DFT results

r²SCAN run on NbTaSe2S2I4, 2D slab (remark: doubtful: it includes the strain energy of another functional's geometry) finished: mixing energy relative to isostructural NbSeSI2 and TaSeSI2 sheets = -1.701 meV atom⁻¹
rev-vdW-DF2 run on α-germanium monoselenide, 2D slab, 2 ML finished: mean distance to the closest neighbouring atom = 2.558 angstrom, z_max − z_min of the atomic positions = 8.145 angstrom, average layer-to-layer distance = 5.552 angstrom
PET-MAD-S 1.6 (machine-learned potential) run on CdSrSbF [P4/nmm, tetragonal], (100)-oriented surface, 4.4 Å thick finished: γ_surf = 0.56 J m-2
PBEsol run on Li3AlGa2O6 (lithium aluminum gallium oxide) [C2/m, monoclinic], (100)-oriented surface, 4.2 Å thick finished: workfunction = 5.02 eV